First-principles data

Q: What does r2SCAN give for cleavage on the (110) plane of Si in Fd-3m (remark: this method missed its lab check; leaves out plastic flow and lattice trapping)?
A: The Griffith mode-I fracture toughness (lowest over the crack front's directions) is 0.76 MPa m^0.5 and the Griffith mode-I fracture toughness (highest over the crack front's directions) is 0.80 MPa m^0.5.

Task: estimate the r2SCAN result for brittle cleavage parallel to the (111) crystallographic plane of Rh in Fm-3m (remark: this method missed its lab check; leaves out plastic flow and lattice trapping).
Answer: Griffith mode-I fracture toughness (lowest over the crack front's directions) 1.43 MPa m^0.5 and Griffith mode-I fracture toughness (highest over the crack front's directions) 1.44 MPa m^0.5